Relaxed structures from a DFT study of Mn at the Σ13 (31-40)[0001] symmetric tilt grain boundary in hcp Ru

They can include metastable forms and reference structures, such as a clean host or a free molecule. Learned potentials proposed many of the starting structures, and made any amorphous part.

A periodic cell (MnRu143, net moment 3 μB), relaxed in r2SCAN with the first 24 atoms held:
144
Lattice="8.5247 0 0 4.2623 9.7498 0 0 0 23.9904" pbc="T T T"
Ru 3.197 2.252 0.565
Ru 7.459 2.252 0.565
Ru 5.328 8.077 0.669
Ru 9.591 8.077 0.669
Ru 7.459 9.561 0.87
Ru 11.722 9.561 0.87
Ru 5.328 5.434 0.982
Ru 9.591 5.434 0.982
Ru 3.197 6.902 1.822
Ru 7.459 6.902 1.822
Ru 5.328 2.799 1.96
Ru 9.591 2.799 1.96
Ru 5.328 7.674 22.031
Ru 9.591 7.674 22.031
Ru 3.197 2.027 22.169
Ru 7.459 2.027 22.169
Ru 1.066 0.559 23.008
Ru 5.328 0.559 23.008
Ru 3.197 4.686 23.12
Ru 7.459 4.686 23.12
Ru 5.328 3.202 23.321
Ru 9.591 3.202 23.321
Ru 3.197 7.127 23.426
Ru 7.459 7.127 23.426
Ru 3.197 4.312 2.217
Ru 7.46 4.312 2.218
Ru 1.066 0.191 2.48
Ru 5.328 0.192 2.48
Ru 3.198 1.635 3.038
Ru 7.46 1.635 3.04
Ru 5.328 7.285 3.234
Ru 9.591 7.284 3.234
Ru 7.46 8.792 3.574
Ru 11.722 8.793 3.572
Ru 5.329 4.681 3.743
Ru 9.592 4.681 3.743
Ru 3.197 6.147 4.317
Ru 7.46 6.148 4.319
Ru 1.067 2.047 4.529
Ru 5.329 2.047 4.529
Ru 3.198 3.551 4.86
Ru 7.46 3.551 4.859
Ru 5.332 9.186 5.074
Ru 9.589 9.186 5.074
Ru 3.198 0.92 5.618
Ru 7.46 0.917 5.626
Ru 9.591 6.55 5.816
Ru 5.329 6.55 5.816
Ru 7.461 8.054 6.171
Ru 11.723 8.056 6.169
Ru 5.329 3.943 6.372
Ru 9.593 3.943 6.372
Ru 3.198 5.429 6.923
Ru 7.46 5.421 6.915
Ru 1.068 1.312 7.128
Ru 5.328 1.313 7.128
Ru 3.198 2.814 7.462
Ru 7.461 2.815 7.463
Ru 5.332 8.462 7.668
Ru 9.589 8.462 7.668
Ru 3.198 0.176 8.241
Ru 7.461 0.175 8.206
Ru 5.328 5.813 8.416
Ru 9.593 5.812 8.416
Ru 7.461 7.317 8.756
Ru 11.723 7.332 8.753
Ru 5.33 3.225 8.958
Ru 9.591 3.225 8.958
Ru 3.199 4.665 9.513
Ru 7.461 4.658 9.514
Ru 1.086 0.523 9.768
Ru 5.312 0.523 9.768
Ru 7.462 2.033 10.035
Ru 3.199 2.057 10.034
Ru 5.358 7.714 10.168
Ru 9.566 7.714 10.168
Ru 7.462 9.18 11.007
Ru 5.336 5.04 11.126
Ru 9.586 5.04 11.127
Mn 11.723 9.164 11.208
Ru 3.197 6.516 11.321
Ru 7.46 6.525 11.341
Ru 5.332 2.598 11.425
Ru 9.592 2.598 11.425
Ru 5.331 7.486 12.56
Ru 9.589 7.486 12.56
Ru 3.199 1.679 12.668
Ru 7.461 1.691 12.68
Ru 1.09 0.169 12.884
Ru 5.308 0.169 12.883
Ru 3.197 4.311 12.987
Ru 7.459 4.334 12.996
Ru 5.327 2.855 13.817
Ru 9.595 2.855 13.817
Ru 3.198 6.963 13.944
Ru 7.461 6.955 13.961
Ru 5.326 5.439 14.219
Ru 9.594 5.44 14.219
Ru 7.461 9.562 14.494
Ru 11.723 9.569 14.48
Ru 5.328 8.117 15.038
Ru 9.593 8.117 15.038
Ru 3.198 2.465 15.234
Ru 7.46 2.468 15.237
Ru 1.064 0.962 15.575
Ru 5.331 0.962 15.575
Ru 3.197 5.071 15.743
Ru 7.46 5.07 15.744
Ru 5.329 3.598 16.321
Ru 9.592 3.598 16.321
Ru 7.46 7.699 16.531
Ru 11.722 7.7 16.528
Ru 5.328 6.197 16.859
Ru 9.591 6.197 16.859
Ru 3.197 0.562 17.075
Ru 7.459 0.561 17.078
Ru 5.328 8.827 17.619
Ru 9.591 8.827 17.62
Ru 3.198 3.193 17.817
Ru 7.46 3.193 17.818
Ru 1.067 1.687 18.176
Ru 5.328 1.687 18.175
Ru 3.198 5.804 18.37
Ru 7.46 5.803 18.372
Ru 5.329 4.32 18.916
Ru 9.592 4.32 18.917
Ru 7.46 8.433 19.132
Ru 11.723 8.433 19.131
Ru 5.329 6.931 19.46
Ru 9.591 6.931 19.46
Ru 3.197 1.282 19.671
Ru 7.46 1.282 19.671
Ru 5.329 9.562 20.249
Ru 9.591 9.562 20.249
Ru 3.198 3.922 20.417
Ru 7.46 3.922 20.416
Ru 1.066 2.416 20.756
Ru 5.328 2.416 20.756
Ru 3.197 6.515 20.95
Ru 7.459 6.515 20.95
Ru 5.329 5.07 21.511
Ru 9.591 5.069 21.511
Ru 7.46 9.189 21.776
Ru 11.722 9.189 21.776

A periodic cell (MnRu143, net moment 2.9 μB), relaxed in r2SCAN with the first 24 atoms held:
144
Lattice="8.5247 0 0 4.2623 9.7498 0 0 0 23.9904" pbc="T T T"
Ru 3.197 2.252 0.565
Ru 7.459 2.252 0.565
Ru 5.328 8.077 0.669
Ru 9.591 8.077 0.669
Ru 7.459 9.561 0.87
Ru 11.722 9.561 0.87
Ru 5.328 5.434 0.982
Ru 9.591 5.434 0.982
Ru 3.197 6.902 1.822
Ru 7.459 6.902 1.822
Ru 5.328 2.799 1.96
Ru 9.591 2.799 1.96
Ru 5.328 7.674 22.031
Ru 9.591 7.674 22.031
Ru 3.197 2.027 22.169
Ru 7.459 2.027 22.169
Ru 1.066 0.559 23.008
Ru 5.328 0.559 23.008
Ru 3.197 4.686 23.12
Ru 7.459 4.686 23.12
Ru 5.328 3.202 23.321
Ru 9.591 3.202 23.321
Ru 3.197 7.127 23.426
Ru 7.459 7.127 23.426
Ru 3.198 4.312 2.215
Ru 7.459 4.312 2.215
Ru 1.066 0.19 2.482
Ru 5.328 0.189 2.483
Ru 3.198 1.634 3.039
Ru 7.46 1.634 3.039
Ru 5.328 7.281 3.236
Ru 9.591 7.282 3.237
Ru 7.46 8.79 3.577
Ru 11.722 8.79 3.577
Ru 5.329 4.68 3.745
Ru 9.591 4.681 3.74
Ru 3.197 6.148 4.325
Ru 7.46 6.148 4.325
Ru 1.066 2.046 4.528
Ru 5.329 2.047 4.53
Ru 3.197 3.549 4.86
Ru 7.46 3.549 4.86
Ru 5.329 9.185 5.074
Ru 9.592 9.184 5.075
Ru 3.197 0.918 5.621
Ru 7.46 0.918 5.621
Ru 5.328 6.549 5.822
Ru 9.591 6.548 5.829
Ru 7.457 8.055 6.178
Ru 11.726 8.056 6.178
Ru 5.33 3.94 6.375
Ru 9.592 3.944 6.373
Ru 3.2 5.418 6.921
Ru 7.457 5.419 6.921
Ru 1.067 1.313 7.132
Ru 5.329 1.31 7.134
Ru 3.198 2.813 7.464
Ru 7.46 2.813 7.464
Ru 5.329 8.461 7.677
Ru 9.592 8.457 7.671
Ru 3.201 0.175 8.244
Ru 7.457 0.175 8.243
Ru 5.329 5.811 8.424
Ru 9.592 5.816 8.412
Ru 7.461 7.319 8.759
Ru 11.722 7.319 8.759
Ru 9.592 3.22 8.943
Ru 5.329 3.217 8.96
Ru 3.208 4.669 9.562
Ru 7.452 4.67 9.562
Ru 1.067 0.545 9.762
Ru 5.33 0.546 9.771
Ru 3.2 2.052 10.025
Ru 7.459 2.052 10.025
Ru 5.33 7.713 10.169
Ru 9.592 7.708 10.171
Ru 7.464 9.205 11.008
Ru 11.72 9.206 11.007
Ru 5.33 5.091 11.166
Mn 9.593 5.087 11.222
Ru 3.224 6.573 11.34
Ru 7.435 6.573 11.339
Ru 5.33 2.611 11.426
Ru 9.592 2.613 11.406
Ru 5.33 7.519 12.568
Ru 9.591 7.529 12.553
Ru 3.198 1.683 12.665
Ru 7.461 1.683 12.665
Ru 1.067 0.216 12.853
Ru 5.33 0.208 12.864
Ru 3.223 4.312 12.927
Ru 7.434 4.313 12.925
Ru 5.329 2.853 13.815
Ru 9.592 2.879 13.798
Ru 3.196 6.957 13.956
Ru 7.464 6.957 13.956
Ru 5.329 5.446 14.212
Ru 9.591 5.455 14.228
Ru 7.461 9.564 14.473
Ru 11.722 9.564 14.473
Ru 5.329 8.121 15.037
Ru 9.592 8.118 15.044
Ru 3.195 2.471 15.228
Ru 7.463 2.471 15.228
Ru 1.066 0.97 15.562
Ru 5.329 0.966 15.571
Ru 3.199 5.071 15.743
Ru 7.458 5.071 15.743
Ru 5.329 3.601 16.315
Ru 9.592 3.605 16.315
Ru 7.458 7.706 16.529
Ru 11.725 7.706 16.529
Ru 5.328 6.202 16.856
Ru 9.591 6.203 16.855
Ru 3.196 0.566 17.067
Ru 7.461 0.567 17.068
Ru 5.329 8.833 17.62
Ru 9.591 8.831 17.619
Ru 3.198 3.196 17.813
Ru 7.46 3.196 17.814
Ru 1.066 1.691 18.169
Ru 5.329 1.69 18.171
Ru 3.198 5.805 18.365
Ru 7.46 5.805 18.365
Ru 5.329 4.321 18.914
Ru 9.592 4.321 18.914
Ru 7.46 8.435 19.13
Ru 11.723 8.435 19.13
Ru 5.329 6.933 19.459
Ru 9.591 6.932 19.458
Ru 3.197 1.284 19.668
Ru 7.46 1.284 19.667
Ru 5.329 9.563 20.248
Ru 9.591 9.563 20.247
Ru 3.198 3.923 20.415
Ru 7.46 3.923 20.415
Ru 1.066 2.417 20.754
Ru 5.329 2.417 20.754
Ru 3.197 6.517 20.949
Ru 7.46 6.517 20.949
Ru 5.329 5.07 21.509
Ru 9.591 5.07 21.509
Ru 7.46 9.189 21.775
Ru 11.722 9.189 21.775

A slab (MnRu143, net moment 4.7 μB), relaxed in r2SCAN with the first 24 atoms held:
144
Lattice="8.5247 0 0 4.2623 9.7498 0 0 0 35.93" pbc="T T F"
Ru 5.33 7.684 16.009
Ru 9.592 7.684 16.009
Ru 3.198 2.045 16.14
Ru 7.461 2.045 16.14
Ru 1.067 0.569 16.972
Ru 5.33 0.569 16.972
Ru 3.198 4.705 17.089
Ru 7.461 4.705 17.089
Ru 5.33 3.214 17.297
Ru 9.592 3.214 17.297
Ru 3.198 7.139 17.406
Ru 7.461 7.139 17.406
Ru 3.198 2.265 18.526
Ru 7.461 2.265 18.526
Ru 5.33 8.091 18.634
Ru 9.592 8.091 18.634
Ru 7.461 9.581 18.842
Ru 11.723 9.581 18.842
Ru 5.33 5.447 18.957
Ru 9.592 5.447 18.957
Ru 3.198 6.922 19.791
Ru 7.461 6.922 19.791
Ru 5.33 2.812 19.922
Ru 9.592 2.812 19.922
Ru 5.329 7.522 6.499
Ru 9.59 7.522 6.499
Ru 3.197 1.688 6.699
Ru 7.46 1.688 6.7
Ru 1.066 0.05 7.06
Ru 5.329 0.05 7.06
Ru 3.198 4.258 7.247
Ru 7.46 4.259 7.247
Ru 5.329 2.834 7.649
Ru 9.591 2.834 7.649
Ru 3.196 6.953 7.861
Ru 7.459 6.952 7.862
Ru 5.329 5.445 8.272
Ru 9.592 5.445 8.272
Ru 7.46 9.543 8.493
Ru 11.722 9.542 8.495
Ru 5.329 8.072 8.981
Ru 9.591 8.072 8.981
Ru 3.198 2.462 9.141
Ru 7.46 2.461 9.141
Ru 1.067 0.969 9.569
Ru 5.329 0.969 9.569
Ru 3.198 5.079 9.764
Ru 7.461 5.078 9.763
Ru 5.329 3.585 10.224
Ru 9.591 3.585 10.224
Ru 7.46 7.689 10.482
Ru 11.723 7.688 10.482
Ru 5.33 6.185 10.864
Ru 9.592 6.186 10.864
Ru 3.198 0.563 11.078
Ru 7.46 0.563 11.078
Ru 5.329 8.827 11.578
Ru 9.591 8.827 11.578
Ru 3.198 3.193 11.772
Ru 7.46 3.193 11.772
Ru 1.067 1.683 12.152
Ru 5.329 1.683 12.152
Ru 3.198 5.81 12.367
Ru 7.46 5.81 12.367
Ru 5.329 4.322 12.872
Ru 9.591 4.322 12.872
Ru 7.46 8.441 13.09
Ru 11.722 8.441 13.09
Ru 5.329 6.936 13.441
Ru 9.592 6.936 13.441
Ru 3.198 1.294 13.648
Ru 7.46 1.294 13.648
Ru 5.329 9.572 14.221
Ru 9.591 9.572 14.221
Ru 3.198 3.932 14.377
Ru 7.46 3.932 14.377
Ru 1.067 2.425 14.729
Ru 5.33 2.425 14.73
Ru 3.198 6.528 14.931
Ru 7.46 6.528 14.931
Ru 5.329 5.077 15.479
Ru 9.592 5.077 15.479
Ru 7.461 9.199 15.752
Ru 11.723 9.199 15.752
Ru 3.197 4.327 20.181
Ru 7.462 4.327 20.182
Ru 1.067 0.205 20.451
Ru 5.329 0.205 20.452
Ru 3.198 1.656 21
Ru 7.46 1.656 21
Ru 5.33 7.302 21.202
Ru 9.592 7.3 21.202
Ru 7.461 8.809 21.553
Ru 11.721 8.809 21.553
Ru 5.329 4.698 21.708
Ru 9.592 4.698 21.715
Ru 3.198 6.169 22.283
Ru 7.46 6.169 22.283
Ru 1.067 2.065 22.489
Ru 5.329 2.064 22.491
Ru 3.196 3.569 22.84
Ru 7.462 3.569 22.84
Ru 5.329 9.199 23.055
Ru 9.591 9.199 23.059
Ru 3.195 0.939 23.563
Ru 7.463 0.939 23.563
Ru 5.329 6.564 23.779
Ru 9.592 6.558 23.777
Ru 7.459 8.069 24.154
Ru 11.723 8.069 24.154
Ru 9.591 3.944 24.374
Ru 5.329 3.954 24.356
Ru 3.199 5.439 24.855
Ru 7.459 5.438 24.855
Ru 1.067 1.316 25.081
Ru 5.329 1.314 25.065
Ru 3.198 2.819 25.459
Ru 7.46 2.819 25.458
Ru 5.329 8.465 25.698
Ru 9.591 8.46 25.693
Ru 3.203 0.2 26.157
Ru 7.456 0.201 26.157
Ru 5.329 5.84 26.364
Ru 9.591 5.838 26.377
Ru 7.458 7.337 26.785
Ru 11.724 7.337 26.784
Ru 5.329 3.221 26.946
Ru 9.59 3.229 26.954
Ru 3.196 4.677 27.437
Ru 7.46 4.678 27.438
Ru 5.329 0.546 27.663
Ru 1.066 0.563 27.657
Ru 3.242 2.064 28.044
Ru 7.413 2.065 28.045
Ru 5.328 7.719 28.277
Ru 9.591 7.713 28.281
Ru 7.457 9.144 28.671
Ru 11.726 9.143 28.672
Ru 5.329 4.933 28.888
Ru 9.59 5.037 28.881
Ru 3.222 6.582 29.232
Ru 7.435 6.582 29.232
Ru 5.328 2.632 29.432
Mn 9.591 2.512 29.508

A slab (MnRu143, net moment 4.1 μB), relaxed in r2SCAN with the first 24 atoms held:
144
Lattice="8.5247 0 0 4.2623 9.7498 0 0 0 35.93" pbc="T T F"
Ru 5.33 7.684 16.009
Ru 9.592 7.684 16.009
Ru 3.198 2.045 16.14
Ru 7.461 2.045 16.14
Ru 1.067 0.569 16.972
Ru 5.33 0.569 16.972
Ru 3.198 4.705 17.089
Ru 7.461 4.705 17.089
Ru 5.33 3.214 17.297
Ru 9.592 3.214 17.297
Ru 3.198 7.139 17.406
Ru 7.461 7.139 17.406
Ru 3.198 2.265 18.526
Ru 7.461 2.265 18.526
Ru 5.33 8.091 18.634
Ru 9.592 8.091 18.634
Ru 7.461 9.581 18.842
Ru 11.723 9.581 18.842
Ru 5.33 5.447 18.957
Ru 9.592 5.447 18.957
Ru 3.198 6.922 19.791
Ru 7.461 6.922 19.791
Ru 5.33 2.812 19.922
Ru 9.592 2.812 19.922
Ru 5.328 7.522 6.499
Ru 9.591 7.522 6.499
Ru 3.197 1.688 6.7
Ru 7.46 1.688 6.7
Ru 1.067 0.05 7.06
Ru 5.329 0.05 7.06
Ru 3.198 4.258 7.247
Ru 7.46 4.258 7.247
Ru 5.329 2.835 7.649
Ru 9.591 2.834 7.649
Ru 3.196 6.953 7.862
Ru 7.459 6.953 7.862
Ru 5.33 5.445 8.272
Ru 9.592 5.445 8.272
Ru 7.46 9.543 8.494
Ru 11.722 9.543 8.494
Ru 5.329 8.072 8.981
Ru 9.591 8.072 8.981
Ru 3.198 2.462 9.141
Ru 7.46 2.462 9.141
Ru 1.067 0.969 9.569
Ru 5.329 0.969 9.569
Ru 3.198 5.079 9.763
Ru 7.461 5.079 9.763
Ru 5.329 3.585 10.224
Ru 9.591 3.585 10.224
Ru 7.46 7.689 10.482
Ru 11.723 7.689 10.482
Ru 5.329 6.186 10.864
Ru 9.592 6.186 10.864
Ru 3.198 0.563 11.078
Ru 7.46 0.563 11.078
Ru 5.329 8.827 11.578
Ru 9.591 8.827 11.578
Ru 3.198 3.193 11.772
Ru 7.46 3.193 11.771
Ru 1.067 1.683 12.152
Ru 5.329 1.683 12.152
Ru 3.198 5.81 12.367
Ru 7.46 5.81 12.367
Ru 5.329 4.322 12.873
Ru 9.591 4.322 12.872
Ru 7.46 8.441 13.09
Ru 11.722 8.441 13.09
Ru 5.329 6.936 13.441
Ru 9.592 6.936 13.441
Ru 3.198 1.294 13.648
Ru 7.46 1.294 13.648
Ru 5.329 9.572 14.222
Ru 9.592 9.572 14.222
Ru 3.198 3.932 14.377
Ru 7.46 3.932 14.377
Ru 1.067 2.425 14.729
Ru 5.33 2.425 14.73
Ru 3.198 6.528 14.93
Ru 7.46 6.528 14.93
Ru 5.329 5.077 15.479
Ru 9.592 5.077 15.479
Ru 7.46 9.199 15.753
Ru 11.723 9.199 15.753
Ru 3.198 4.327 20.18
Ru 7.46 4.326 20.177
Ru 1.067 0.203 20.454
Ru 5.33 0.203 20.454
Ru 3.198 1.655 21.001
Ru 7.46 1.655 21.002
Ru 5.329 7.302 21.202
Ru 9.592 7.302 21.203
Ru 7.46 8.808 21.554
Ru 11.722 8.807 21.557
Ru 5.329 4.699 21.71
Ru 9.592 4.699 21.709
Ru 3.198 6.172 22.282
Ru 7.46 6.172 22.282
Ru 1.066 2.066 22.491
Ru 5.33 2.066 22.49
Ru 3.197 3.567 22.838
Ru 7.46 3.57 22.84
Ru 5.327 9.2 23.058
Ru 9.592 9.2 23.058
Ru 3.198 0.94 23.564
Ru 7.46 0.936 23.56
Ru 5.331 6.559 23.779
Ru 9.59 6.56 23.779
Ru 7.46 8.072 24.162
Ru 11.722 8.072 24.176
Ru 5.328 3.954 24.353
Ru 9.591 3.954 24.352
Ru 3.198 5.44 24.86
Ru 7.46 5.439 24.851
Ru 1.066 1.312 25.064
Ru 5.33 1.312 25.064
Ru 7.46 2.816 25.444
Ru 3.198 2.818 25.455
Ru 5.329 8.461 25.715
Ru 9.59 8.461 25.715
Ru 3.198 0.203 26.169
Ru 7.46 0.208 26.177
Ru 5.327 5.851 26.366
Ru 9.592 5.85 26.367
Ru 7.46 7.342 26.791
Ru 11.722 7.327 26.758
Ru 5.322 3.196 26.95
Ru 9.597 3.196 26.949
Ru 3.197 4.671 27.422
Ru 7.459 4.67 27.411
Ru 1.073 0.581 27.657
Ru 5.323 0.581 27.657
Ru 3.197 2.077 28.078
Ru 7.459 2.079 28.072
Ru 5.322 7.699 28.285
Ru 9.598 7.699 28.286
Ru 7.46 9.146 28.683
Ru 11.722 9.171 28.677
Ru 5.391 4.928 28.864
Ru 9.529 4.929 28.864
Ru 7.459 6.571 29.232
Mn 3.198 6.515 29.311
Ru 5.327 2.646 29.431
Ru 9.592 2.646 29.431

A slab (MnRu143, net moment 6.8 μB), relaxed in r2SCAN with the first 24 atoms held:
144
Lattice="8.5247 0 0 4.2623 9.7498 0 0 0 35.93" pbc="T T F"
Ru 5.33 7.684 16.009
Ru 9.592 7.684 16.009
Ru 3.198 2.045 16.14
Ru 7.461 2.045 16.14
Ru 1.067 0.569 16.972
Ru 5.33 0.569 16.972
Ru 3.198 4.705 17.089
Ru 7.461 4.705 17.089
Ru 5.33 3.214 17.297
Ru 9.592 3.214 17.297
Ru 3.198 7.139 17.406
Ru 7.461 7.139 17.406
Ru 3.198 2.265 18.526
Ru 7.461 2.265 18.526
Ru 5.33 8.091 18.634
Ru 9.592 8.091 18.634
Ru 7.461 9.581 18.842
Ru 11.723 9.581 18.842
Ru 5.33 5.447 18.957
Ru 9.592 5.447 18.957
Ru 3.198 6.922 19.791
Ru 7.461 6.922 19.791
Ru 5.33 2.812 19.922
Ru 9.592 2.812 19.922
Ru 5.328 7.522 6.499
Ru 9.591 7.522 6.499
Ru 3.197 1.689 6.699
Ru 7.46 1.688 6.699
Ru 1.066 0.05 7.06
Ru 5.329 0.05 7.06
Ru 3.198 4.259 7.247
Ru 7.46 4.258 7.247
Ru 5.329 2.834 7.649
Ru 9.591 2.834 7.649
Ru 3.196 6.952 7.862
Ru 7.459 6.953 7.861
Ru 5.33 5.445 8.272
Ru 9.592 5.445 8.272
Ru 7.46 9.543 8.493
Ru 11.722 9.542 8.494
Ru 5.329 8.072 8.981
Ru 9.591 8.072 8.981
Ru 3.198 2.462 9.141
Ru 7.46 2.462 9.141
Ru 1.067 0.969 9.569
Ru 5.329 0.969 9.569
Ru 3.198 5.079 9.763
Ru 7.461 5.079 9.763
Ru 5.329 3.585 10.224
Ru 9.591 3.585 10.224
Ru 7.46 7.688 10.482
Ru 11.723 7.689 10.482
Ru 5.329 6.185 10.864
Ru 9.592 6.185 10.864
Ru 3.198 0.563 11.078
Ru 7.46 0.563 11.078
Ru 5.329 8.827 11.577
Ru 9.591 8.827 11.577
Ru 3.198 3.193 11.771
Ru 7.46 3.193 11.772
Ru 1.067 1.683 12.151
Ru 5.329 1.683 12.151
Ru 3.198 5.81 12.367
Ru 7.46 5.81 12.367
Ru 5.329 4.322 12.872
Ru 9.591 4.322 12.872
Ru 7.46 8.441 13.09
Ru 11.722 8.441 13.09
Ru 5.329 6.936 13.441
Ru 9.592 6.936 13.441
Ru 3.198 1.294 13.647
Ru 7.46 1.294 13.648
Ru 5.329 9.572 14.221
Ru 9.592 9.572 14.221
Ru 3.198 3.932 14.377
Ru 7.46 3.932 14.376
Ru 1.067 2.424 14.729
Ru 5.33 2.424 14.73
Ru 3.198 6.528 14.931
Ru 7.46 6.528 14.93
Ru 5.33 5.077 15.479
Ru 9.591 5.077 15.479
Ru 7.46 9.199 15.752
Ru 11.723 9.199 15.752
Ru 3.198 4.327 20.179
Ru 7.461 4.326 20.18
Ru 1.068 0.205 20.453
Ru 5.328 0.205 20.454
Ru 3.198 1.655 21
Ru 7.46 1.654 21.004
Ru 5.328 7.301 21.201
Ru 9.593 7.302 21.202
Ru 11.722 8.811 21.548
Ru 7.46 8.808 21.552
Ru 5.329 4.7 21.709
Ru 9.591 4.699 21.709
Ru 3.198 6.167 22.282
Ru 7.46 6.172 22.282
Ru 1.067 2.063 22.491
Ru 5.329 2.063 22.491
Ru 3.198 3.568 22.84
Ru 7.46 3.569 22.839
Ru 5.33 9.199 23.058
Ru 9.589 9.199 23.058
Ru 3.198 0.938 23.564
Ru 7.46 0.936 23.573
Ru 5.333 6.562 23.778
Ru 9.588 6.562 23.778
Ru 7.46 8.069 24.165
Ru 11.723 8.071 24.16
Ru 5.325 3.956 24.351
Ru 9.594 3.956 24.351
Ru 7.46 5.441 24.852
Ru 3.198 5.451 24.867
Ru 1.069 1.312 25.067
Ru 5.327 1.311 25.067
Ru 3.198 2.817 25.444
Ru 7.46 2.817 25.442
Ru 5.323 8.462 25.709
Ru 9.597 8.461 25.71
Ru 7.46 0.198 26.139
Ru 3.198 0.198 26.17
Ru 5.33 5.848 26.364
Ru 9.589 5.849 26.364
Ru 7.46 7.346 26.797
Ru 11.722 7.343 26.755
Ru 5.325 3.2 26.939
Ru 9.594 3.2 26.939
Ru 3.197 4.665 27.446
Ru 7.46 4.66 27.437
Ru 1.078 0.558 27.666
Ru 5.318 0.559 27.667
Ru 3.197 2.076 28.073
Ru 7.46 2.102 28.051
Ru 5.311 7.711 28.284
Ru 9.608 7.712 28.284
Ru 7.46 9.114 28.683
Ru 5.343 4.915 28.869
Ru 9.576 4.915 28.87
Mn 11.723 9.279 28.864
Ru 7.46 6.542 29.232
Ru 3.198 6.558 29.206
Ru 5.331 2.635 29.42
Ru 9.588 2.635 29.419

A slab (MnRu143, net moment 2.9 μB), relaxed in r2SCAN with the first 24 atoms held:
144
Lattice="8.5247 0 0 4.2623 9.7498 0 0 0 35.93" pbc="T T F"
Ru 5.33 7.684 16.009
Ru 9.592 7.684 16.009
Ru 3.198 2.045 16.14
Ru 7.461 2.045 16.14
Ru 1.067 0.569 16.972
Ru 5.33 0.569 16.972
Ru 3.198 4.705 17.089
Ru 7.461 4.705 17.089
Ru 5.33 3.214 17.297
Ru 9.592 3.214 17.297
Ru 3.198 7.139 17.406
Ru 7.461 7.139 17.406
Ru 3.198 2.265 18.526
Ru 7.461 2.265 18.526
Ru 5.33 8.091 18.634
Ru 9.592 8.091 18.634
Ru 7.461 9.581 18.842
Ru 11.723 9.581 18.842
Ru 5.33 5.447 18.957
Ru 9.592 5.447 18.957
Ru 3.198 6.922 19.791
Ru 7.461 6.922 19.791
Ru 5.33 2.812 19.922
Ru 9.592 2.812 19.922
Ru 5.328 7.522 6.499
Ru 9.591 7.522 6.499
Ru 3.197 1.688 6.699
Ru 7.46 1.688 6.699
Ru 1.067 0.05 7.059
Ru 5.329 0.05 7.06
Ru 3.198 4.258 7.247
Ru 7.46 4.258 7.247
Ru 5.329 2.834 7.649
Ru 9.591 2.834 7.649
Ru 3.196 6.953 7.862
Ru 7.459 6.953 7.862
Ru 5.33 5.445 8.272
Ru 9.592 5.445 8.272
Ru 7.46 9.542 8.494
Ru 11.722 9.542 8.494
Ru 5.329 8.072 8.981
Ru 9.591 8.072 8.981
Ru 3.198 2.462 9.141
Ru 7.46 2.462 9.141
Ru 1.067 0.969 9.569
Ru 5.329 0.969 9.569
Ru 3.198 5.079 9.763
Ru 7.461 5.079 9.763
Ru 5.329 3.585 10.224
Ru 9.591 3.585 10.224
Ru 7.461 7.689 10.482
Ru 11.723 7.689 10.482
Ru 5.33 6.185 10.864
Ru 9.592 6.185 10.864
Ru 3.198 0.563 11.078
Ru 7.46 0.563 11.078
Ru 5.329 8.827 11.577
Ru 9.591 8.827 11.577
Ru 3.198 3.193 11.771
Ru 7.46 3.193 11.772
Ru 1.067 1.683 12.152
Ru 5.329 1.683 12.152
Ru 3.198 5.81 12.367
Ru 7.46 5.81 12.367
Ru 5.329 4.322 12.872
Ru 9.591 4.322 12.872
Ru 7.46 8.441 13.09
Ru 11.722 8.441 13.09
Ru 5.329 6.936 13.441
Ru 9.592 6.936 13.441
Ru 3.198 1.293 13.648
Ru 7.46 1.294 13.648
Ru 5.329 9.572 14.221
Ru 9.592 9.572 14.221
Ru 3.198 3.932 14.377
Ru 7.46 3.932 14.376
Ru 1.067 2.424 14.729
Ru 5.33 2.424 14.73
Ru 3.198 6.528 14.93
Ru 7.46 6.528 14.93
Ru 5.33 5.077 15.479
Ru 9.591 5.077 15.479
Ru 7.46 9.199 15.752
Ru 11.723 9.199 15.752
Ru 3.198 4.327 20.179
Ru 7.461 4.326 20.18
Ru 1.068 0.204 20.453
Ru 5.328 0.205 20.454
Ru 3.198 1.655 21
Ru 7.46 1.654 21.004
Ru 5.328 7.301 21.201
Ru 9.593 7.301 21.201
Ru 11.722 8.81 21.549
Ru 7.46 8.809 21.553
Ru 5.329 4.699 21.709
Ru 9.591 4.699 21.709
Ru 3.198 6.167 22.282
Ru 7.46 6.172 22.282
Ru 1.067 2.063 22.491
Ru 5.329 2.063 22.491
Ru 3.198 3.568 22.841
Ru 7.46 3.568 22.839
Ru 5.33 9.198 23.059
Ru 9.59 9.199 23.059
Ru 3.198 0.938 23.564
Ru 7.46 0.937 23.573
Ru 5.332 6.562 23.779
Ru 9.589 6.562 23.779
Ru 7.46 8.07 24.164
Ru 11.723 8.07 24.16
Ru 5.326 3.955 24.351
Ru 9.593 3.955 24.351
Ru 3.198 5.448 24.862
Ru 7.46 5.441 24.852
Ru 1.069 1.313 25.069
Ru 5.327 1.313 25.068
Ru 3.198 2.818 25.447
Ru 7.46 2.817 25.445
Ru 5.325 8.462 25.707
Ru 9.595 8.462 25.707
Ru 7.46 0.198 26.136
Ru 3.198 0.198 26.168
Ru 5.33 5.847 26.363
Ru 9.59 5.848 26.363
Ru 7.46 7.344 26.787
Ru 11.722 7.346 26.762
Ru 5.326 3.2 26.941
Ru 9.593 3.2 26.941
Ru 3.197 4.664 27.446
Ru 7.46 4.659 27.439
Ru 1.077 0.56 27.67
Ru 5.319 0.56 27.671
Ru 3.197 2.077 28.073
Ru 7.459 2.093 28.055
Ru 5.322 7.706 28.285
Ru 9.597 7.707 28.284
Ru 7.46 9.126 28.681
Mn 11.723 9.206 28.817
Ru 5.337 4.918 28.872
Ru 9.582 4.918 28.872
Ru 3.197 6.535 29.219
Ru 7.46 6.547 29.231
Ru 5.333 2.636 29.42
Ru 9.585 2.636 29.42
